AsP, sheet by GGA-PBEsol => calculated maximum gap around the Fermi energy 1.680 eV, calculated E_LUMO − E_HOMO 1.680 eV
InS (indium(II) sulfide), Ga dopant on an In site (GaIn) in a sheet, sublattice concentration 1/18 by PBEsol+D3(BJ) => calculated maximum gap around the Fermi energy 1.712 eV, calculated E_LUMO − E_HOMO 1.712 eV
Pt2Nb (No. 71), Cr dopant on a Nb site (CrNb), sublattice concentration 1/9 by GGA-PBEsol (remark: doubtful) => total spin magnetic moment of the cell 1.137 μ_B
Sc3C (No. 71) by r2SCAN meta-GGA => Debye characteristic temperature from elastic data 493.0 K
Sn2AlNb5(101) surface (No. 140), t_film = 6.9 Å by HISS => work function Φ 4.02 eV
Co4Mn4SiGe3 (No. 6) by PET-OMat-S (machine-learned potential) => bulk modulus B0 152 GPa
InSb2S4F (No. 12) by r2SCAN+D3(BJ) => a 19.76 angstrom, cell length b 3.770 angstrom, length of lattice vector c 10.91 angstrom, crystallographic density Dx 4.633 g/cm³, mean nearest-neighbor separation 2.443 angstrom, angle between the a and c axes of the conventional cell 116.9 °
ZnHf3O(110) surface (No. 63), t_film = 9.6 Å by HSE06 hybrid DFT (remark: doubtful: it includes the strain energy of another functional's geometry) => surface energy per unit area 2.06 J/m2